Calculated properties

| crystal | symmetry | case | method | result |
|---|---|---|---|---|
| Ga₄SbP₃ | P6₃mc | - | vdW-DF2 | formation energy from the elements -0.3 eV/atom |
| CaMnIrGe₂ (calcium manganese iridium germanide) | I4̄m2 | - | GGA-PBEsol | magnetic moment per atom 0.5 Bohr magnetons per atom |
| V₂MoB₄ (vanadium molybdenum boride) | Immm | (100) slab, 7.5-Å-thick slab | HSE12s | calculated Eg 0.0 eV |
| NiAuIn4 | P4/mmm | neutral H interstitial, 24-atom cell, from the pure elements | SevenNet-0 (machine-learned potential) | defect formation energy 0.3 eV |